First-principles data

When cristobalite-type AsBO4 (+2.4% equibiaxial strain in (110)) is calculated with evGW0@r2SCAN, the calculated E_g is 8.31 eV.
When B2Mo2Zr in I4/mmm, no. 139 (lattice fixed to that of ZrV2B2) is calculated with HSE06, the calculated E_g is 0.00 eV.